Simulation summary

Compound	Space group	Functional	Calculated least direct gap [eV]
rhombohedral KCuCl2	R-3m, #166	r2SCAN+rVV10	3.50